Calculated properties

compound; symmetry; case; method; remark; surface energy [J/m²]
KZnSb; No. 187; (11-20) facet, 11.2 Å slab; HSE06; -; 0.4
Sr2Pt3Zn6; No. 189; (10-10) facet, 6.7 Å slab; r2SCAN+SOC; doubtful: it includes the strain energy of another functional's geometry; 1.0
TiAg2Al; No. 123; (110) facet, 8.4 Å slab; HSE06; doubtful: it includes the strain energy of another functional's geometry; 1.2
CdZnS2; No. 26; (010) facet, 6.9 Å slab; HISS; doubtful: it includes the strain energy of another functional's geometry; 0.4
Sc3HfPd4; R-3m; (11-20) surface, 6.9 Å film; SevenNet-0 (machine-learned potential); -; 1.0
BaSrSi; No. 62; (100) facet, 8.4 Å slab; HISS+SOC; doubtful: it includes the strain energy of another functional's geometry; 0.5
LaScSe2; No. 166; (11-20) facet, 7.9 Å slab; HSE12s; doubtful: it includes the strain energy of another functional's geometry; 0.9
PbTe3; No. 129; (100) facet, 13.4 Å slab; PBEsol; doubtful: the reference from which the result counts may be unsound; 0.3
ScBi2S4Cl; No. 12; (010) facet, 9.8 Å slab; PBEsol; -; 0.7
TiAu2Zn2; Cmcm; (001) surface, 6.5 Å film; r2SCAN+SOC; -; 1.3
Hf2MnB2; No. 127; (101) facet, 4.4 Å slab; SevenNet-l3i5 (machine-learned potential); -; 2.7
Ti3Ta; No. 44; (100) facet, 8.4 Å slab; r2SCAN+D3(BJ)-ATM+SOC; doubtful: it includes the strain energy of another functional's geometry; 2.4
Heusler YCu2In; -; (110) facet, 6.9 Å slab; r2SCAN+SOC; doubtful: it includes the strain energy of another functional's geometry; 1.3
TiV2Ir; No. 216; (110) facet, 6.4 Å slab; PET-OMat-S (machine-learned potential); -; 2.4
ZnAlPS; R3m; (11-20) surface, 9.6 Å film; HISS; doubtful: it includes the strain energy of another functional's geometry; 0.8
K3BiO4; No. 2; (010) facet, 12.3 Å slab; PET-OMat-S (machine-learned potential); -; 0.5